F5MgPu (space group C2/c) was studied in r²SCAN+U, where its mean Bader charge (Mg) equals 1.80 e, its mean Bader charge (Pu) equals 2.35 e and its mean Bader charge (F) equals -0.83 e.
KS4TlW (space group P21/m) was studied in r²SCAN+rVV10, where its mean Bader charge (K) equals 0.83 e, its mean Bader charge (Tl) equals 0.71 e, its mean Bader charge (W) equals 1.80 e and its mean Bader charge (S) equals -0.83 e.